Task: estimate the DFT-r2SCAN result for an In atom (bonded to 6 O at 2.08 to 2.48 Å) in a-InGaZnO (In:Ga:Zn = 1:2:1) (defect-free, melt-quenched sample 6) (remark: such values missed their lab check, which had only other elements; a learned potential made the glass).
Answer: quadrupole coupling C_Q of ¹¹⁵In -248 MHz and field-gradient asymmetry η 0.54